Computed values

TaCo2Cu (Fm-3m, cubic) by HSE12s → calculated band gap 0.00 eV